Simulation summary

When ScGaSb2 [C2221] is calculated with PET-OMat-S (machine-learned potential) (remark: without LO-TO splitting), the ω_max(Γ) is 228 cm-1.

We ran DFT-PBE on ordered CsCl0.5Br0.5 [C2/m, #12] (+0.8% equibiaxial strain in (001)) and found that its volume is 47.8 Å^3/atom.

When an isolated sheet of Bi2MnS4 is calculated with PET-OMat-S (machine-learned potential), the lowest optical-branch frequency at the BZ center (negative for an imaginary mode) is 28.95 cm-1.

When a sheet of NbS2 is calculated with DFT-HSE06 (remark: doubtful: this k-mesh is coarse for a metal), the vacuum work function is 5.39 eV.

When HfTiO4 [Pc] (on the lattice of HfZrO4) is calculated with DFT-PBE, the calculated lowest direct bandgap is 2.895 eV.

When Cs2FI [P4/mbm, #127] is calculated with DFT-PBEsol, the effective mass of electrons is 0.36 mₑ.

When ordered In0.5Ga1.5O3 [Cm, #8] (pressurized to 12 GPa) is calculated with PBE+D3(BJ) (remark: doubtful), the harmonic mean of the directional hole effective masses is 0.926 mₑ.

We ran DFT-PBE on LiNa2S3 [Amm2, #38] and found that its effective mass of electrons is 0.34 mₑ.

When titanous fluoride [Pm-3m, #221] is calculated with DFT (LDA) (remark: doubtful: the cell isn't fully relaxed), the magnetization M is 0.24 μB/atom.

When Au3Ge4In [P-3m1, #164] is calculated with DFT-PBEsol, the calculated VBM–CBM gap is 0.00 eV.

When CoNi3Si8 [Pmmm, #47] (pressurized to 15 GPa) is calculated with DFT-PBEsol, the distance from Co to its farthest first-shell neighbor is 2.255 Å and the (V − V0)/V0 is -7.255 %.

When Ga2N4ScY [Pm, #6] is calculated with DFT-PBEsol, the average of the 4 shortest interatomic distances from the Y site is 2.223 Å.

We ran DFT-PBE on Mn6Ni5Pt [P2/m, #10] (-3.6% equibiaxial strain in (010)) and found that its unit-cell edge length a is 6.557 Å, its cell length b is 3.096 Å, its lattice constant c is 8.162 Å, its theoretical density is 8.810 g/cm³, its mean NN distance is 2.527 Å and its smallest first-neighbour distance of platinum is 2.627 Å.

When ordered Sn0.5Si0.5O2 [Cmmm, #65] is calculated with MACE-MPA-0 (machine-learned potential) (remark: without LO-TO splitting), the ω_max(Γ) is 816 cm-1.

We ran GW (G0W0 from PBE) on lead(II) titanate [Amm2, #38] and found that its calculated lowest direct bandgap is 3.967 eV.

When manganese monophosphide [Pnma, #62] is calculated with DFT-r2SCAN (remark: doubtful: a missing or small moment may come from starting with too little spin, or none), the DOS near EF (about ±0.2 eV) is 0.993 states/eV per atom.

When ordered Zr0.25Ti0.75O2 [Pm, #6] (under uniaxial strain of -1% in the [100] direction) is calculated with rigid-ion Morse (force field), the volume is 17.7 Å^3/atom.

We ran PET-OMat-S (machine-learned potential) on ordered Cd0.5Hg0.5Se0.5Te0.5 [P3m1, #156] (+6.75% shear, axes [0001] and [11-20]) and found that its E_strained − E_unstrained is 5.235 meV atom⁻¹ and its shear stress is 0.730 GPa.

When AgGdMnO4 [P4/nmm, #129] is calculated with PBE+U, the magnetization M is 1.43 μB/atom.

When CoNiSi4 [Fd-3m, #227] is calculated with GFN1-xTB (tight binding), the configurational energy (R-3m ordering taken as zero) is 0.038 meV atom⁻¹.

When an isolated sheet of InSbSe2Te is calculated with PBE0@PBE (remark: doubtful), the electron affinity χ is 4.47 eV.

When CN3Nb4 [Amm2, #38] (atomic ordering with P-6m2 symmetry) is calculated with DFT (LDA), the theoretical density is 8.333 g/cm³ and the mean NN distance is 2.204 Å.

When O8Ti2VW [Pmmm, #47] (under uniaxial strain of -0.5% in the [100] direction) is calculated with DFT-PBE, the distance from O to its farthest first-shell neighbor is 2.029 Å and the average lateral strain is 0.163 %.

We ran DFT-PBE on W2MoO9 [Cmmm] (+2% biaxial strain in the (001) plane) and found that its calculated VBM–CBM gap is 0.25 eV.